DFT results

amorphous InGaZnO_x (In/Ga/Zn molar ratio 2/3/1), Ga atom (bonded to 4 O; 3.68 Å from the defect) at an O vacancy holding one H (charge -1; as H on metal; the missing O was bonded to 3 In; nearest metals In at 1.8 Å, In at 2.3 Å, In at 2.5 Å, Zn at 2.9 Å and Ga at 3.0 Å); LAK on r2SCAN geometries (remark: such values missed their lab check; a learned potential made the glass; metals trap two of the electrons, and in HSE06 such forms are almost never as stable as charge +1); ⁷¹Ga quadrupolar coupling constant C_Q: -9.7 MHz
amorphous In-Ga-Zn oxide (In:Ga:Zn = 1:4:1), Ga atom (bonded to 4 O at 1.81 to 1.85 Å), defect-free, quenched sample 3; HSE06 on r2SCAN geometries (remark: such values missed their lab check; a learned potential made the glass; the sign means little, as η is near 1); ⁷¹Ga quadrupolar coupling constant C_Q: -8.6 MHz
gallium zinc oxide (amorphous, 5 Ga per 1 Zn), Ga atom (bonded to 4 O; 3.19 Å from the defect) at an O vacancy (charge +2; the missing O was bonded to 3 Ga; nearest metals Ga at 1.8 Å, Ga at 1.9 Å, Ga at 2.6 Å, Ga at 3.2 Å and Ga at 3.3 Å); HSE06 on r2SCAN geometries (remark: such values missed their lab check; a learned potential made the glass; includes a lasting rearrangement of the glass); ⁷¹Ga quadrupolar coupling constant C_Q: 15.1 MHz
indium gallium oxide (amorphous, 1 In per 5 Ga), Ga atom (bonded to 5 O at 1.85 to 2.00 Å), undefected host, quenched structure no. 8; r2SCAN (remark: such values missed their lab check; a learned potential made the glass); ⁷¹Ga quadrupolar coupling constant C_Q: 12.4 MHz; electric field gradient asymmetry parameter: 0.87
Ga₂O₃ in the amorphous phase, Ga atom (bonded to 4 O; 2.31 Å from the defect) at an O vacancy with one H 2.1 Å away (charge -1; as H on metal; the missing O was bonded to 3 Ga; the metals nearest to the vacant site are Ga at 1.4 Å, Ga at 1.6 Å, Ga at 2.2 Å, Ga at 3.2 Å and Ga at 3.6 Å); HSE06 on r2SCAN geometries (remark: such values missed their lab check; a learned potential made the glass; metals trap two of the electrons); ⁷¹Ga quadrupolar coupling constant C_Q: -18.0 MHz
amorphous Ga-Zn oxide (Ga:Zn = 2:1), Ga atom (bonded to 4 O; 4.00 Å from the defect) at an O vacancy (charge 0; the missing O was bonded to 2 Ga and 2 Zn; nearest metals Zn at 2.1 Å, Ga at 2.2 Å, Ga at 2.2 Å, Zn at 2.3 Å and Ga at 3.5 Å); LAK on r2SCAN geometries (remark: such values missed their lab check; a learned potential made the glass; the sign means little, as η is near 1); ⁷¹Ga quadrupolar coupling constant C_Q: 18.1 MHz
indium gallium oxide (amorphous, 1 In per 1 Ga), Ga atom (bonded to 4 O; 2.99 Å from the defect) at interstitial H (charge -1; as H on metal; nearest metals Ga at 1.7 Å, In at 1.9 Å, Ga at 2.9 Å, Ga at 3.0 Å and In at 3.5 Å); HSE06 on r2SCAN geometries (remark: such values missed their lab check; a learned potential made the glass; usually not the lowest form at this charge); ⁷¹Ga quadrupolar coupling constant C_Q: 25.0 MHz
gallium zinc oxide (amorphous, 1 Ga per 2 Zn), Ga atom (bonded to 4 O at 1.84 to 1.88 Å), undefected host, quenched structure no. 4; HSE06 on r2SCAN geometries (remark: such values missed their lab check; a learned potential made the glass); ⁷¹Ga quadrupolar coupling constant C_Q: -18.7 MHz